Simulation summary

Q: What does r2SCAN give for an O atom (bonded to 3 In and 1 Zn; 3.86 Å from the defect) at an O vacancy holding one H (charge +1; as H on metal; the missing O was bonded to 2 In, 1 Ga and 1 Zn; nearest metals Ga at 1.8 Å, Zn at 2.0 Å, In at 2.5 Å, In at 3.1 Å and In at 3.7 Å) in low-density a-InGaZnO₄ model with ρ = 5.24 g·cm⁻³ (remark: such values missed their lab check; a learned potential made the glass)?
A: The oxygen-17 quadrupolar coupling C_Q is 2.43 MHz and the asymmetry ηQ of the quadrupole coupling tensor is 0.51.